Q: What does harmonic transition-state theory on rev-vdW-DF2 give for the reaction CF3C(O)O* → CF2C(O)O* + F* on Ir(100) (remark: this method missed its lab check on barriers)?
A: The log10(k_f/s⁻¹) at 200 °C is -0.4, the log10(k_f/s⁻¹) at 300 °C is 2.0, the log10(k_f/s⁻¹) at 400 °C is 3.6 and the log10 k_b (s⁻¹ per site, unit coverages) at 300 °C is 2.0.

Q: What does r²SCAN+rVV10 give for the etch step HCl(g) → Cl (on 3 Au) + H (on 1 Au) (HCl breaking its H-Cl bond) on clean Au(111) slab (surface unit cell of 1.16 nm²)?
A: The Bader charge of the reacting Cl atom in the activated complex is -0.43 e and the Bader charge of the reacting H atom in the activated complex is 0.14 e.

Q: What does DD-PBE0 on HSE06 geometries give for Ga at the Ge position in rutile germanium dioxide (charge 0, spin 1/2, about Cs symmetry, nucleus: O with 2 Ge at 1.97 to 2.00 Å and 1 Ga at 2.06 Å, with the most spin)?
A: The isotropic hyperfine interaction with the oxygen-17 nucleus is -54.3 MHz, the uniaxial hyperfine constant b of the oxygen-17 nucleus (A∥ = a + 2b) is -124 MHz, the eQV_zz/h at the ¹⁷O nucleus is -11.3 MHz and the spin-up minus spin-down electron count in the atom's Voronoi cell is 0.809 electrons.

Q: What does r²SCAN ΔSCF give for the O atom (of those within 4 Å) whose 1s level changes most at an O vacancy holding one H (charge +1) in amorphous InGaO_x (In/Ga = 1/2) (remark: not checked against measurements; a learned potential made the glass; without the cell's charged background, about 0.2 eV higher per unit of positive charge; some sites aren't minima in HSE06; some sites include a lasting rearrangement of the glass)?
A: The average O 1s chemical shift from the mean oxygen binding energy in the defect-free film (24 sites) is 0.26 eV, the lowest O 1s core-level shift among 24 sites, relative to the mean O 1s binding energy of the defect-free film is -0.99 eV, the highest of 24 site-resolved oxygen 1s binding-energy shifts, with the oxygen mean in the defect-free film taken as zero is 1.06 eV, the site-averaged O 1s CLS in 3-fold gallium coordination (6 sites, site BE minus mean O BE in the defect-free film) is 0.48 eV, the mean core-level binding-energy shift ΔE_B of O 1s (3 sites bonded to 2 In and 1 Ga, zero at the O average of the defect-free film) is -0.24 eV and the mean core-level binding-energy shift ΔE_B of O 1s (3 sites bonded to 2 In and 2 Ga, zero at the O average of the defect-free film) is 0.26 eV.